Computed values

With scalar-relativistic r²SCAN, we obtain for the Na–Mo pair (neutral atoms, isolated) (lowest-energy state found, ratio of the interatomic potential to the unscreened nuclear repulsion) (remark: not checked against measurements) a screening function (0.2 Å apart) of 0.262, a screening function (0.25 Å apart) of 0.202, a screening function (0.3 Å apart) of 0.158, a screening function (0.35 Å apart) of 0.126, a screening function (0.4 Å apart) of 0.103 and a screening function (0.45 Å apart) of 0.0854.
Calculations on an isolated pair of neutral Cu and Os atoms (lowest electronic state found, the interaction energy over the bare nuclei's repulsion) with scalar-relativistic r²SCAN (remark: not checked against measurements) yield a screening function (0.8 Å apart) of 0.0107 and a screening function (0.9 Å apart) of 0.00711.
Calculations on an isolated pair of neutral Sr and Zr atoms (lowest electronic state found, the interaction energy over the bare nuclei's repulsion) with scalar-relativistic r²SCAN (remark: not checked against measurements; r2SCAN's free Zr atom has a configuration that isn't the lowest in CCSD(T)) yield a screening function (1.1 Å apart) of 0.00684, a screening function (1.2 Å apart) of 0.00499, a screening function (1.3 Å apart) of 0.00360, a screening function (1.4 Å apart) of 0.00260, a screening function (1.5 Å apart) of 0.00187 and a screening function (1.6 Å apart) of 0.00133.
With scalar-relativistic r²SCAN, we obtain for the Cr–Fe pair (neutral atoms, isolated) (lowest-energy state found, ratio of the interatomic potential to the unscreened nuclear repulsion) (remark: not checked against measurements) a screening function (0.5 Å apart) of 0.0598, a screening function (0.6 Å apart) of 0.0358, a screening function (0.7 Å apart) of 0.0222, a screening function (0.8 Å apart) of 0.0143, a screening function (0.9 Å apart) of 0.00921 and a screening function (1 Å apart) of 0.00582.
Calculations on an isolated pair of neutral Sn and Os atoms (lowest electronic state found, the interaction energy over the bare nuclei's repulsion) with scalar-relativistic r²SCAN (remark: not checked against measurements) yield a screening function (0.9 Å apart) of 0.00763 and a screening function (1 Å apart) of 0.00536.
Calculations on an isolated pair of neutral Ge and Sb atoms (lowest electronic state found, the interaction energy over the bare nuclei's repulsion) with scalar-relativistic r²SCAN (remark: not checked against measurements) yield a screening function (2.2 Å apart) of -0.000219.
Calculations on the Ar–Ta pair (neutral atoms, isolated) (lowest-energy state found, ratio of the interatomic potential to the unscreened nuclear repulsion) with scalar-relativistic r²SCAN (remark: not checked against measurements; lacks spin-orbit coupling, which matters here) yield a screening function (1 Å apart) of 0.00747, a screening function (1.1 Å apart) of 0.00542, a screening function (1.2 Å apart) of 0.00394, a screening function (1.3 Å apart) of 0.00288, a screening function (1.4 Å apart) of 0.00210 and a screening function (1.5 Å apart) of 0.00153.
With scalar-relativistic r²SCAN, we obtain for the P–Zn pair (neutral atoms, isolated) (lowest-energy state found, ratio of the interatomic potential to the unscreened nuclear repulsion) (remark: not checked against measurements) a screening function (1.8 Å apart) of 0.000273, a screening function (2 Å apart) of -1.48e-05 and a screening function (2.2 Å apart) of -0.000158.
Calculations on the Li–Re pair (neutral atoms, isolated) (lowest-energy state found, ratio of the interatomic potential to the unscreened nuclear repulsion) with scalar-relativistic r²SCAN (remark: not checked against measurements; lacks spin-orbit coupling, which matters here) yield a screening function (2.2 Å apart) of -0.000425.
With scalar-relativistic r²SCAN, we obtain for the Mo–Tl pair (neutral atoms, isolated) (lowest-energy state found, ratio of the interatomic potential to the unscreened nuclear repulsion) (remark: not checked against measurements) a screening function (0.4 Å apart) of 0.0635, a screening function (0.45 Å apart) of 0.0498, a screening function (0.5 Å apart) of 0.0396, a screening function (0.6 Å apart) of 0.0262, a screening function (0.7 Å apart) of 0.0178 and a screening function (0.8 Å apart) of 0.0121.
With scalar-relativistic r²SCAN, we obtain for the Mn–Ge pair (neutral atoms, isolated) (lowest-energy state found, ratio of the interatomic potential to the unscreened nuclear repulsion) (remark: not checked against measurements) a screening function (1.2 Å apart) of 0.00404, a screening function (1.3 Å apart) of 0.00276, a screening function (1.4 Å apart) of 0.00184, a screening function (1.5 Å apart) of 0.00117, a screening function (1.6 Å apart) of 0.000675 and a screening function (1.8 Å apart) of 5.5e-05.
Calculations on an isolated pair of neutral Cl and Ta atoms (lowest electronic state found, the interaction energy over the bare nuclei's repulsion) with scalar-relativistic r²SCAN (remark: not checked against measurements; lacks spin-orbit coupling, which matters here) yield a screening function (1.6 Å apart) of 0.000454, a screening function (1.8 Å apart) of -0.000138 and a screening function (2 Å apart) of -0.000429.
With scalar-relativistic r²SCAN, we obtain for the Te–Re pair (neutral atoms, isolated) (lowest-energy state found, ratio of the interatomic potential to the unscreened nuclear repulsion) (remark: not checked against measurements; lacks spin-orbit coupling, which matters here) a screening function (1.1 Å apart) of 0.00389, a screening function (1.2 Å apart) of 0.00278, a screening function (1.3 Å apart) of 0.00198, a screening function (1.4 Å apart) of 0.00140, a screening function (1.5 Å apart) of 0.000969 and a screening function (1.6 Å apart) of 0.000640.
With scalar-relativistic r²SCAN, we obtain for the Br–Re pair (neutral atoms, isolated) (lowest-energy state found, ratio of the interatomic potential to the unscreened nuclear repulsion) (remark: not checked against measurements; lacks spin-orbit coupling, which matters here) a screening function (1.8 Å apart) of 0.000120, a screening function (2 Å apart) of -7.52e-05 and a screening function (2.2 Å apart) of -0.000157.
With scalar-relativistic r²SCAN, we obtain for the Li–Mn pair (neutral atoms, isolated) (lowest-energy state found, ratio of the interatomic potential to the unscreened nuclear repulsion) (remark: not checked against measurements) a screening function (1.3 Å apart) of 0.00675, a screening function (1.4 Å apart) of 0.00529, a screening function (1.5 Å apart) of 0.00413, a screening function (1.6 Å apart) of 0.00315, a screening function (1.8 Å apart) of 0.00160 and a screening function (2 Å apart) of 0.000517.
Calculations on the Ti–Tc pair (neutral atoms, isolated) (lowest-energy state found, ratio of the interatomic potential to the unscreened nuclear repulsion) with scalar-relativistic r²SCAN (remark: not checked against measurements; r2SCAN's free Ti atom has a configuration that isn't the lowest in CCSD(T); r2SCAN's free Tc atom has a configuration that isn't the lowest in CCSD(T)) yield a screening function (1.5 Å apart) of 5.38e-05, a screening function (1.6 Å apart) of -0.000252 and a screening function (1.8 Å apart) of -0.000485.
With scalar-relativistic r²SCAN, we obtain for an isolated pair of neutral Nb and Hf atoms (lowest electronic state found, the interaction energy over the bare nuclei's repulsion) (remark: not checked against measurements; lacks spin-orbit coupling, which matters here) a screening function (1.1 Å apart) of 0.00334, a screening function (1.2 Å apart) of 0.00224, a screening function (1.3 Å apart) of 0.00147, a screening function (1.4 Å apart) of 0.000929, a screening function (1.5 Å apart) of 0.000556 and a screening function (1.6 Å apart) of 0.000305.
Calculations on the Sn–Te pair (neutral atoms, isolated) (lowest-energy state found, ratio of the interatomic potential to the unscreened nuclear repulsion) with scalar-relativistic r²SCAN (remark: not checked against measurements) yield a screening function (0.35 Å apart) of 0.0889, a screening function (0.4 Å apart) of 0.0710, a screening function (0.45 Å apart) of 0.0580, a screening function (0.5 Å apart) of 0.0478, a screening function (0.6 Å apart) of 0.0325 and a screening function (0.7 Å apart) of 0.0222.
With scalar-relativistic r²SCAN, we obtain for the Rb–Ru pair (neutral atoms, isolated) (lowest-energy state found, ratio of the interatomic potential to the unscreened nuclear repulsion) (remark: not checked against measurements) a screening function (0.3 Å apart) of 0.127, a screening function (0.35 Å apart) of 0.0997, a screening function (0.4 Å apart) of 0.0808, a screening function (0.45 Å apart) of 0.0646, a screening function (0.5 Å apart) of 0.0512 and a screening function (0.6 Å apart) of 0.0340.
With scalar-relativistic r²SCAN, we obtain for the Sb–Tl pair (neutral atoms, isolated) (lowest-energy state found, ratio of the interatomic potential to the unscreened nuclear repulsion) (remark: not checked against measurements) a screening function (0.9 Å apart) of 0.00848, a screening function (1 Å apart) of 0.00599 and a screening function (1.1 Å apart) of 0.00420.
Calculations on the Rb–Zr pair (neutral atoms, isolated) (lowest-energy state found, ratio of the interatomic potential to the unscreened nuclear repulsion) with scalar-relativistic r²SCAN (remark: not checked against measurements) yield a screening function (0.3 Å apart) of 0.131, a screening function (0.35 Å apart) of 0.102, a screening function (0.4 Å apart) of 0.0814, a screening function (0.45 Å apart) of 0.0670, a screening function (0.5 Å apart) of 0.0536 and a screening function (0.6 Å apart) of 0.0348.
Calculations on the Ru–In pair (neutral atoms, isolated) (lowest-energy state found, ratio of the interatomic potential to the unscreened nuclear repulsion) with scalar-relativistic r²SCAN (remark: not checked against measurements) yield a screening function (2.4 Å apart) of -0.000140.
With scalar-relativistic r²SCAN, we obtain for the H–Ru pair (neutral atoms, isolated) (lowest-energy state found, ratio of the interatomic potential to the unscreened nuclear repulsion) (remark: not checked against measurements) a screening function (0.05 Å apart) of 0.658, a screening function (0.07 Å apart) of 0.576, a screening function (0.1 Å apart) of 0.481, a screening function (0.125 Å apart) of 0.416, a screening function (0.15 Å apart) of 0.362 and a screening function (0.2 Å apart) of 0.283.
Calculations on the Sr–Rh pair (neutral atoms, isolated) (lowest-energy state found, ratio of the interatomic potential to the unscreened nuclear repulsion) with scalar-relativistic r²SCAN (remark: not checked against measurements) yield a screening function (0.3 Å apart) of 0.125, a screening function (0.35 Å apart) of 0.0990, a screening function (0.4 Å apart) of 0.0805, a screening function (0.45 Å apart) of 0.0637, a screening function (0.5 Å apart) of 0.0508 and a screening function (0.6 Å apart) of 0.0341.